First-principles data

compound & system & functional & kinetic energy of the TiH centre-of-mass motion normal to the surface after 8.8 fs [eV] & kinetic energy of the TiH centre-of-mass motion normal to the surface after 19.3 fs [eV] & kinetic energy of the TiH centre-of-mass motion normal to the surface after 29.8 fs [eV] & kinetic energy of the TiH centre-of-mass motion normal to the surface after 44.8 fs [eV] & kinetic energy of the TiH centre-of-mass motion normal to the surface after 64.3 fs [eV] & kinetic energy of the TiH centre-of-mass motion normal to the surface after 91.3 fs [eV] \\
\hline
surface obtained by adding 2.8 H atoms per nm² to the bare (100) face of TiN & recoil ejection of TiH from the surface, COM kick to TiH along the outward normal, E$_{recoil}$ = 8.873 eV, 5 Ti-N bonds to slab, group's Ti at depth 1.74 Å from topmost atom, A$_{cell}$ = 0.71 nm², T = 0 K, one run & r2SCAN molecular dynamics & 8.04 & 5.93 & 3.82 & 2.07 & 1.19 & 0.71 \\